* Lu2ScInN4 (space group P4/mmm): hybrid DFT (HSE06) theoretical band gap 1.05 eV